DFT results

- potassium bismuth sulfide KBiS2 [R-3m], neutral vacant sulfur site, relative to the pure elements, supercell of 28 atoms: r2SCAN meta-GGA E_form 2.5 eV
- MgZnO2 [P3m1], neutral Zn vacancy, 36-atom cell, from the pure elements: optB88-vdW (remark: doubtful: it includes the strain energy of another functional's geometry) E_form 5.9 eV
- Sb2SSeI2 [Pmn2_1], neutral sulfur on the antimony site (3-fold site), relative to the pure elements, supercell of 24 atoms: PBE+D3 (remark: doubtful: it includes the strain energy of another functional's geometry) E_form 1.8 eV
- Ge2Sb2Te5 [Cm], neutral vacant germanium site (site 1 of 2), relative to the pure elements, supercell of 36 atoms: DFT (PBEsol) E_form 0.8 eV
- beryllium nickel silicide Be4NiSi [F-43m], neutral nickel on the beryllium site, relative to the pure elements, supercell of 24 atoms: PET-OMat-S (machine-learned potential) E_form -1.6 eV
- SnGe6Si [P3m1], neutral vacant silicon site, relative to the pure elements, supercell of 32 atoms: DFT (PBE) (remark: doubtful: it includes the strain energy of another functional's geometry) E_form 0.1 eV
- PbSnBr2I2 [R3m], neutral bromine on the iodine site (next to 3 Sn), relative to the pure elements, supercell of 24 atoms: MACE-MPA-0 (machine-learned potential) (remark: doubtful: it includes the strain energy of another functional's geometry) E_form -0.4 eV
- Nb3W2C2N3 [P3m1], neutral W vacancy (site 1 of 2), 40-atom cell, from the pure elements: vdW-DF (remark: doubtful: it includes the strain energy of another functional's geometry) E_form 4.5 eV
- zinc-blende ZnS [F-43m], neutral sulfur on the zinc site, zinc-rich, 32 atoms/cell: DFT (PBEsol) E_form 5.5 eV
- copper indium aluminum oxide Cu2InAlO4 [P-3m1], neutral vacant oxygen site (next to 1 Cu), relative to the pure elements, supercell of 32 atoms: DFT (PBEsol) E_form 3.7 eV
- manganese nickel phosphide MnNiP [P-62m], neutral vacant nickel site, relative to the pure elements, supercell of 27 atoms: r2SCAN meta-GGA (remark: doubtful: it includes the strain energy of another functional's geometry) E_form 0.9 eV
- phenacite-type Ge3N4, neutral germanium on the nitrogen site (site 2 of 2), germanium-rich, 28 atoms/cell: DFT (PBEsol) E_form 4.2 eV
- yttrium lutetium tantalum oxide YLuTa2O8 [C2], neutral native yttrium interstitial, relative to the pure elements, supercell of 24 atoms: RPBE (remark: doubtful: it includes the strain energy of another functional's geometry) E_form 3.9 eV
- indium gallium aluminum nitride In4GaAlN6 [P3m1], neutral gallium on the indium site (site 4 of 4), relative to the pure elements, supercell of 36 atoms: r2SCAN meta-GGA (remark: doubtful: it includes the strain energy of another functional's geometry) E_form -1.5 eV
- W2MoGeSi5 [Cm], neutral Si vacancy (next to 3 Ge, 1 Mo, 2 Si and 4 W), 27-atom cell, from the pure elements: MACE-MPA-0 (machine-learned potential) E_form 1.7 eV
- Ga3Al2BAsSb5 [P1], neutral native boron interstitial, relative to the pure elements, supercell of 24 atoms: r2SCAN meta-GGA (remark: doubtful) E_form 2.1 eV
- MoSSe [P-6m2], neutral S vacancy, 24-atom cell, from the pure elements: SevenNet-0+D3(BJ) (machine-learned potential) E_form 3.4 eV
- stishovite (SiO2), neutral vacant silicon site, silicon-rich, 24 atoms/cell: MACE-MPA-0 (machine-learned potential) E_form 13.5 eV
- tantalum niobium oxide TaNbO5 [P2/m], neutral vacant oxygen site (site 6 of 6), relative to the pure elements, supercell of 28 atoms: DFT (PBE) (remark: doubtful: it includes the strain energy of another functional's geometry) E_form 5.5 eV
- BiSbTe3 [R3m], neutral Te vacancy (next to 3 Sb), 35-atom cell, from the pure elements: PBE+D3(BJ) (remark: doubtful) E_form 1.6 eV
- rhombohedral KNbO3, neutral vacant oxygen site, relative to the pure elements, supercell of 35 atoms: DFT-LDA (remark: doubtful: it includes the strain energy of another functional's geometry) E_form 5.0 eV
- HfZr3O8 [Pmm2], neutral H interstitial, 24-atom cell, from the pure elements: TPSS (remark: doubtful: it includes the strain energy of another functional's geometry) E_form 3.0 eV
- K2TaNbO6 [P4/mmm], neutral H interstitial, 30-atom cell, from the pure elements: DFT (PBEsol) E_form 3.1 eV
- hafnium zirconium titanium nitride Hf2ZrTi2N5 [C2/m], neutral vacant nitrogen site (next to 3 Hf, 2 Ti and 1 Zr), relative to the pure elements, supercell of 30 atoms: RPBE (remark: doubtful: it includes the strain energy of another functional's geometry) E_form 3.2 eV
- willemite-II Si3N4, neutral hydrogen at an interstitial site, nitrogen-rich, 28 atoms/cell: DFT (PBEsol) E_form 2.9 eV
- V2Mo8Ge3Si3 [C2], neutral germanium on the silicon site (next to 2 Ge and 8 Mo), relative to the pure elements, supercell of 32 atoms: PET-OMat-S (machine-learned potential) E_form 0.9 eV
- scandium gallium aluminum nitride ScGaAlN3 [P3m1], neutral vacant aluminum site (site 2 of 2), relative to the pure elements, supercell of 36 atoms: r2SCAN meta-GGA (remark: doubtful: it includes the strain energy of another functional's geometry) E_form 8.5 eV
- Ti3AlN4 [P-43m], neutral N vacancy, 32-atom cell, from the pure elements: PET-OMAD-S (machine-learned potential) E_form 3.8 eV
- L12 Cu3Au, neutral gold on the copper site, copper-rich, 32 atoms/cell: DFT (PBE) E_form 0.3 eV
- Na2LiGaAs2 [Cmce], neutral As vacancy (site 2 of 2), 24-atom cell, from the pure elements: PET-OMat-S (machine-learned potential) E_form 2.1 eV
- Si4Ge3C [P-43m], neutral Ge vacancy, 32-atom cell, from the pure elements: DFT-LDA (remark: doubtful: it includes the strain energy of another functional's geometry) E_form 2.8 eV
- indium gallium aluminum oxide In2GaAlO6 [P-6m2], neutral native aluminum interstitial, relative to the pure elements, supercell of 30 atoms: DFT-LDA (remark: doubtful) E_form 2.2 eV